Calculations on the reaction F* + MoOCl4 → Cl* + MoOFCl3 on amorphous HfO2 with 6.7 F per nm² (1.19 nm² cell) with optB88-vdW//r2SCAN+rVV10 (remark: not checked against measurements; one patch of a glass that a learned potential made; the slab has a lower form) yield a ΔE_r for forming the adsorbed products from the non-interacting reactants of -1.30 eV, an overall reaction energy, separated reactants to separated products of 0.16 eV and an energy required to desorb the gaseous product of 1.46 eV.